formula  symmetry  system  theory  remark  result
ScHf5  P-62m  (10-10) surface, 4.8 Å film  PBE  doubtful: it includes the strain energy of another functional's geometry  E$_{surf}$ 2.1 J m⁻²
(11$\bar{2}$0)-oriented CuCrS$_2$ surface  R3m  5.2 Å thick  r2SCAN  -  largest single-site spin moment (m$_{max}$) 3.025 Bohr magnetons
Cu$_3$TaSe$_3$S  R3m  -  rSCAN  doubtful: it includes the strain energy of another functional's geometry  enthalpy of formation -0.6 eV/atom
Ga4PBi2Sb  I-42m  -  PBEsol+D3  -  calculated VBM–CBM gap 0.0 eV